First-principles data

With GGA-PBEsol, we obtain for pyrite-type ZnO2(110) (slab thickness = 6.9 Å) a surface energy of 1.31 J/m2.
With optB88-vdW, we obtain for HfIn2Cl2Br4(110) (C2/m) (slab thickness = 11.7 Å) (remark: doubtful: it includes the strain energy of another functional's geometry) a surface energy of 0.16 J/m2.
Calculations on the (010) surface of Pb3Sn2S2Te3 (Cm) (4.4 Å film) with r²SCAN (remark: doubtful: it includes the strain energy of another functional's geometry) yield a surface energy of 0.17 J/m2.
Calculations on NbYSi(100) (P4/nmm) (slab thickness = 7.9 Å) with LDA (remark: doubtful: it includes the strain energy of another functional's geometry) yield a surface energy of 2.08 J/m2.
Calculations on Cu3NiSc4(110) (P4/mmm) (slab thickness = 4.5 Å) with GGA-PBEsol yield a surface energy of 1.36 J/m2.
Calculations on CrLiGe2O6(001) (C2/c) (slab thickness = 5.1 Å) with PET-OMat-S (machine-learned potential) yield a surface energy of 1.17 J/m2.
Calculations on the (11-20) surface of YZnAsO (R-3m) (3.9 Å film) with LDA (remark: doubtful: it includes the strain energy of another functional's geometry) yield a surface energy of 1.01 J/m2.
Calculations on Ni2Zr5(100) (C2/c) (slab thickness = 7.6 Å) with r²SCAN+rVV10 yield a surface energy of 2.09 J/m2.